Computed values

Compound, Space group, Case, Theory, Remark, Net magnetic moment [μB/atom], observed
triclinic AuO2F6, P-1, -, rev-vdW-DF2, -, 0.11, -
γ-nickel orthosilicate, -, "(110) biaxial strain, ε = +1.6%", optB88-vdW, -, 0.57, -
D019 WCo3, P63/mmc, -, WC, -, 0.21, -
rhombohedral barium hexafluoroiridate(IV), R-3m, "ε_biax = +1.5% in the (11-20) plane, all other strains zero", v2-sregTM, -, 0.13, -
cubic CoV, Pm-3m, in the VRu lattice, HSEsol, -, 1.01, -
tetragonal ScFe2MoN, P4/mmm, -, r2SCAN+SOC, not the ground state, 0.85, -
1T-manganese diselenide, P-3m1, "(0001) biaxial strain, ε = +1.5%", rVV10, -, 0.99, "MnSe2 (P-3m1): saturation moment per atom = 1.3 μB (monolayer, film, approximate, MBE-grown on GaSe-seeded GaAs)"
monoclinic Ti2Ge2O7, C2/m, -, DFT (r2SCAN), doubtful: it relaxed to a cell whose proportions differ from the given one's by over 8%, 0.18, -
rhombohedral copper chromium diselenide, R3m, under an applied pressure of 15 GPa, HSE12, -, 0.75, -
tetragonal CoAu2Ba2O2Se2, I4/mmm, -, rVV10, -, 0.25, -
vanadium dioxide(R), -, in the CrO2 lattice, SOGGA, -, 0.33, -
FeZn2, Cmcm, -, DFT (LDA), -, 0.72, -
CoPt8, I4/mmm, +1.5% biaxial strain in the (001) plane, DFT-PBEsol, -, 0.45, -
cubic PtV, Pm-3m, -, DFT-PBEsol, -, 0.97, -
tetragonal NaPVO4, I-4, -, DFT (LDA), -, 0.43, -
tetragonal MnCoCaGe2, I-4m2, -, LAK, "doubtful: the run may have ended in a false, metastable or unconverged electronic or spin state", 1.02, -
NbCo5, Cmmm, -, DFT (r2SCAN), -, 1.08, -
cubic InV3, Pm-3n, -, HSE12s, -, 1.48, -
monoclinic V2MgI6, C2/m, -, DFT (r2SCAN), -, 0.67, -
cubic AlCoIrTi, F-43m, under an applied pressure of 8 GPa, DFT-PBEsol, -, 0.25, -
monoclinic Ta2NiS2O4, Cm, -, hybrid DFT (HSE06), -, 0.22, -
B19 TiAu, Pmma, "+1.5% biaxial strain in the (001) plane, other dimensions held", MS-PBEl, -, 0.58, -
rhombohedral VInO2, R-3m, under +4.5% shear between [0001] and [1-100], PBEsol+SOC, -, 0.43, -
cubic VZn2O4, Fd-3m, -, r2SCAN+D3(BJ)-ATM, -, 0.14, -